Computed values

DFT-LDA gives the (100) surface of IrPd3 intermetallic [I4/mmm, tetragonal] (7.8 Å film) (remark: doubtful: it includes the strain energy of another functional's geometry) a γ_surf of 2.36 J/m².
hybrid DFT (HSE06) gives the (001) surface of LaZrTe3 [C2/m] (9.4 Å film) (remark: doubtful: it includes the strain energy of another functional's geometry) a γ_surf of 0.24 J/m².
r²SCAN+SOC predicts that the (001) surface of Mg8PdAu2 intermetallic [Immm, orthorhombic] (12.5 Å film) (remark: doubtful: it includes the strain energy of another functional's geometry) has a γ_surf of 0.99 J/m².
MACE-MPA-0 (machine-learned potential) gives the (100) surface of calcium nickel gallium carbide Ca2Ni2GaC [Immm, orthorhombic] (8.0 Å film) a γ_surf of 1.09 J/m².
DFT (r2SCAN) gives the (110) surface of IrRhZnGa intermetallic [F-43m, cubic] (6.3 Å film) a γ_surf of 1.93 J/m².
r²SCAN+SOC predicts that the (0001) surface of Mg4Pt3 intermetallic [R-3m, rhombohedral] (21.2 Å film) has a γ_surf of 1.00 J/m².
SevenNet-0+D3(BJ) (machine-learned potential) predicts that the (001) surface of yttrium silver selenide YAgSe2 [P-421m, tetragonal] (12.8 Å film) has a γ_surf of 0.66 J/m².
DFT (r2SCAN) predicts that the (001) surface of potassium mercury chloride K2HgCl4 [C2/m, monoclinic] (13.8 Å film) has a γ_surf of 0.14 J/m².
r²SCAN+SOC predicts that the (110) surface of W2IrRh intermetallic [P4/mmm, tetragonal] (5.8 Å film) (remark: doubtful: it includes the strain energy of another functional's geometry) has a γ_surf of 3.53 J/m².
hybrid DFT (HSE06) gives the (11-20) surface of scandium indium sulfide Sc2InS [R3m, rhombohedral] (7.0 Å film) (remark: doubtful: it includes the strain energy of another functional's geometry) a γ_surf of 1.11 J/m².
LDA (VWN) predicts that the (101) surface of barium iron silicide BaFe2Si2 [I4/mmm, tetragonal] (11.4 Å film) (remark: doubtful: it includes the strain energy of another functional's geometry) has a γ_surf of 1.93 J/m².
DFT (PBEsol) gives the (001) surface of Pd2AuCu2 intermetallic [C2/m, monoclinic] (8.6 Å film) a γ_surf of 1.90 J/m².
r²SCAN+D3(BJ) gives CsIF(001) [I4/mmm, tetragonal] (10.5 Å film) (remark: doubtful: it includes the strain energy of another functional's geometry) a γ_surf of 1.10 J/m².
r²SCAN+D3(BJ)-ATM predicts that the (110) surface of MgZrRuRh intermetallic [F-43m, cubic] (8.9 Å film) (remark: doubtful: it includes the strain energy of another functional's geometry) has a γ_surf of 2.23 J/m².
DFT (PBEsol) gives the (100) surface of MgPt4Pd4 [I4/mmm] (8.3 Å film) a γ_surf of 2.23 J/m².
hybrid DFT (HSE06) gives the (110) surface of nickel molybdenum oxide NiMoO4 [Cmcm, orthorhombic] (9.4 Å film) a γ_surf of 2.22 J/m².
MACE-MPA-0 (machine-learned potential) predicts that the (100) surface of ZrNbSb [Pnma] (14.7 Å film) has a γ_surf of 1.86 J/m².
SevenNet-0 (machine-learned potential) predicts that the (110) surface of Ta5Pd intermetallic [P4/mmm, tetragonal] (9.3 Å film) has a γ_surf of 2.10 J/m².
DFT (PBEsol) gives the (100) surface of Ir5Pt intermetallic [Cmmm, orthorhombic] (3.8 Å film) a γ_surf of 3.07 J/m².
PET-OMat-S+D3(BJ) (machine-learned potential) predicts that the (100) surface of rubidium lithium chloride RbLiCl2 [Cmcm, orthorhombic] (4.1 Å film) has a γ_surf of 0.31 J/m².
hybrid DFT (HSE06) gives In4AlP2Sb3(010) [Cm, monoclinic] (4.4 Å film) a γ_surf of 0.40 J/m².
DFT (r2SCAN) gives the (11-20) surface of RuIrPd intermetallic [P3m1, trigonal] (8.1 Å film) a γ_surf of 2.68 J/m².
DFT-LDA gives the (100) surface of LaSe2 [Immm] (8.6 Å film) (remark: doubtful: it includes the strain energy of another functional's geometry) a γ_surf of 0.75 J/m².
DFT (PBEsol) gives the (100) surface of palladium telluride Pd3Te2 [Cmcm, orthorhombic] (5.8 Å film) a γ_surf of 0.70 J/m².